Crystal  Symmetry  Method  Computed band gap [eV]
lead(II) zirconate  P4mm  hybrid DFT (HSE06)  3.14